initially bare Nb(110), after adsorbing 19.6 S per nm², 0.92 nm² cell / r²SCAN+rVV10 (remark: a rebuilt layer, which a real surface needn't reach; from a provisional projection) / initial-state average ICOHP of the back bonds to Nb left unbroken, for surface Nb that gains 2 added S neighbors -1.87 eV / back-bond strength as mean ICOHP after modification, intact Nb–Nb bonds of surface Nb bonded to 2 added S -1.56 eV